Calculated properties

| Formula | Symmetry | Functional | Result |
|---|---|---|---|
| V₃HfSSe₇ | Cm, monoclinic | r2SCAN+rVV10 | total magnetic moment per atom 0.27 μB/atom |
| C₆H₈N₂O₄S | P2₁/m, monoclinic | SevenNet-0+D3(BJ) (machine-learned potential) | wavenumber of the lowest-lying optical phonon at the Brillouin zone centre (negative if imaginary) -28.14 cm^-1 |